Compound, System, Method, Remark, ¹⁷O quadrupolar coupling constant C_Q [MHz]
reduced-density amorphous InGaZnO4 (ρ = 5.24 g cm⁻³), "O atom (bonded to 2 In and 1 Ga; 3.17 Å from the defect) at an O vacancy (charge 0; the missing O was bonded to 1 In, 1 Ga and 1 Zn; nearest metals Zn at 1.7 Å, In at 1.7 Å, Ga at 2.8 Å, In at 3.1 Å and Ga at 3.3 Å)", HSE06 on r2SCAN geometries, such values missed their lab check; a learned potential made the glass, 4.81